Calculated properties

- BeHg2PbS4 (No. 111): SCAN (remark: doubtful: the cell and its end members may not have kept one structure) energy of mixing from BeHg3S4 and BePb3S4 in the P-43m structure 16.34 meV/atom